{"formula": "CaPd2Ge2", "sg": "I4/mmm", "xc": "DFT-r2SCAN", "crystallographic density Dx [g/cm³]": 7.04, "energy above the convex hull of competing phases [meV/atom]": -26, "atomisation energy per atom [eV per atom]": 4.34, "density of states at the Fermi level [per eV per atom]": 0.50}
{"formula": "Na2Zr(OH)6", "sg": "R-3", "xc": "r²SCAN+rVV10", "magnetization M [μB per atom]": 0.00}
{"formula": "KTi4Se8", "sg": "R-3m", "xc": "r²SCAN+rVV10", "ΔHf [eV per atom]": -1.36}
{"formula": "As4O6 (tetraarsenic hexoxide)", "sg": "Fd-3m", "experiment": "formation enthalpy -314 kcal/mol (octahedral, 298 K)", "xc": "DFT-HSE06", "ΔHf [eV per atom]": -1.21}
{"formula": "Bi3ScS6", "sg": "R-3", "xc": "DFT-r2SCAN", "theoretical direct gap Eg^dir [eV]": 2.08}
{"formula": "FeCo5", "sg": "Cmmm", "xc": "phonons alone in PBEsol, with the spins held in order, at 300 K", "electron mean free path due to electron-phonon scattering at 300 K [nm]": 60.2, "resistivity due to electron-phonon scattering at 300 K [micro-ohm cm]": 2.66}
{"formula": "Mn2Co4GaGe", "sg": "R-3m", "xc": "DFT-r2SCAN", "average screening contribution to the Co 2p3/2 shift [eV]": -0.09}
{"formula": "CaNbN2", "sg": "R-3m", "xc": "r²SCAN+DMFT at 600 K with no U on the anions, paramagnetic, from the conductivity under 0.5 eV", "effective plasma frequency ωp from the DMFT optical spectral weight below 0.5 eV [eV]": 4.60}
{"formula": "GeSe2", "sg": "Fdd2", "xc": "strained cells' levels (r²SCAN, without spin-orbit coupling)", "hole deformation potential [eV]": 0.7}
{"formula": "LiBC (lithium borocarbide)", "sg": "P6_3/mmc", "xc": "r²SCAN+rVV10", "ΔHf [eV per atom]": -0.45}
{"formula": "beta-lanthanum scandium borate", "xc": "DFT-r2SCAN", "shear modulus μ [GPa]": 47, "Young's modulus [GPa]": 129}
{"formula": "Sc2SbSe", "sg": "Pmmn", "xc": "DFT-r2SCAN", "shear modulus μ [GPa]": 48, "Young's modulus [GPa]": 119}
{"formula": "ordered Sc3.5In1.5N", "sg": "I4/mmm", "case": "temperature: 300", "xc": "Boltzmann equation in the hybrid HSE06", "remark": "without scattering by electrons; metallic, and in good metals electrons carry most of the heat; the lattice part leaves out scattering by electrons, so may be too high", "average lattice thermal conductivity at 300 K from the Boltzmann transport equation (HSE06) [W/m·K]": 9.02, "HSE06 Boltzmann-transport lattice thermal conductivity κl along the poorest-conducting direction at 300 K [W/m·K]": 2.95, "anisotropy factor κ_lat(max)/κ_lat(min) at T = 300 K from the BTE with the HSE06 hybrid functional": 4.08}
{"formula": "RbReO4", "sg": "I41/a", "case": "(112) surface", "xc": "DFT-r2SCAN", "surface formation energy [J m-2]": 0.19}
{"formula": "ordered MgSe0.2S0.8", "sg": "I4/mmm", "xc": "DFT-r2SCAN", "maximum directional lattice thermal conductivity at 300 K from the Boltzmann transport equation with r2SCAN [W/m·K]": 8.48}
{"formula": "PbGeS2", "sg": "R3m", "xc": "r²SCAN+rVV10", "crystallographic density Dx [g/cm³]": 6.22, "energy above the convex hull of competing phases [meV/atom]": 120, "atomisation energy per atom [eV per atom]": 3.72}